DFT results

La2NiPdMn2Ge4 in C222 was studied in PBEsol, where its atomic volume equals 18 Å^3/atom.

CsKLi4AsP in Pmm2 (on the lattice of CsRbLi4AsP) was studied in r2SCAN (remark: without LO-TO splitting), where its highest-frequency Γ mode without LO–TO splitting equals 454 cm-1.

half-Heusler HfIrSb was studied in PBEsol (remark: doubtful), where its low-frequency dielectric constant equals 21.

Within MACE-MPA-0 (machine-learned potential), Ni4CuAgAl6 in C2/m, #12 (keeping the Ti4CuAgAl6 lattice) is found to have a frequency of the lowest Γ-point optical mode (negative values denote imaginary frequencies) of -59.16 cm-1.

ZrSnO4 in I4_1md, #109 was studied in r2SCAN, where its density equals 6.037 g/cm3, its average nearest-neighbor distance ⟨d_NN⟩ equals 2.074 Å, its a-axis lattice constant equals 6.814 Å, its lattice constant c equals 6.492 Å, its average bond length from Sn to its 6 closest atoms equals 2.078 Å and its average bond length from Zr to its 6 closest atoms equals 2.104 Å.

Within r2SCAN, antiperovskite Mg3NAs in Pm-3m is found to have a density of 3.634 g/cm3, an average nearest-neighbor distance ⟨d_NN⟩ of 2.273 Å, an a-axis lattice constant of 4.197 Å and an average nearest-neighbor distance at the 12-coordinate As site of 2.968 Å.

WRu2In in P4/mmm was studied in r2SCAN, where its in-plane ρ_0 × λ (⊥ c) equals 8.050 10⁻¹⁶ Ω m² and its ρ_0 × λ (∥ c) equals 7.626 10⁻¹⁶ Ω m².

Within PBEsol, MgLa2SiO6 in R-3, #148 is found to have a low-frequency dielectric constant of 25.

Hf2TaReS4Se4 in C2/m, #12 was studied in r²SCAN+rVV10, where its computed E_g equals 0.0 eV.

CuAg3In2 in P2/m, #10 was studied in r2SCAN, where its formation enthalpy equals 0.0 eV atom⁻¹.

Within RPA@r²SCAN, CaO in Pm-3m, #221 is found to have a formation enthalpy of -2.7 eV atom⁻¹. Experiment gives CaO (Fm-3m) a formation enthalpy of -635.09 kJ/mol.

Within PBEsol, BaPdAg2 in R-3m, #166 is found to have an elastic stiffness coefficient c13 of 17.70 GPa, an elastic stiffness coefficient c33 of 75.02 GPa, an elastic stiffness coefficient c44 of 8.87 GPa, a direction-averaged Drude plasma frequency of 4.578 eV, a free-carrier plasma energy in the ab plane of 5.153 eV and an intraband plasma energy for polarisation parallel to the c axis of 3.124 eV.

Nb2C in P-3m1 was studied in r2SCAN, where its a-axis lattice constant equals 3.133 Å, its lattice constant c equals 4.982 Å, its density equals 7.754 g/cm3, its average nearest-neighbor distance ⟨d_NN⟩ equals 2.197 Å, its shortest C–X distance (X in the first shell) equals 2.197 Å and its longest C–neighbour distance in the first coordination sphere equals 2.197 Å. Measurements on it find a = 3.128, c = 4.974 Å (Mo2C type, pseudohexagonal) and a density of 7.85 g/cm³ (Mo2C type, x-ray).

Within MS-B86bl, CsYSeTe in R3m, #160 is found to have a formation enthalpy of -1.6 eV atom⁻¹.

Within r²SCAN+rVV10, SnCdTe2 in P3m1, #156 (under biaxial strain of +1.5% in the (0001) plane) is found to have an atomic volume of 37 Å^3/atom.

Within PBEsol+DMFT, KNi2Se2 in I4/mmm, #139 (under 12 GPa) is found to have a highest long-lived on-site d-electron moment in the paramagnetic (PM) phase of 0.164 μB, a maximum equal-time d-shell moment of 1.026 μB and a quasi-particle mass in units of the bare band mass of 1.538.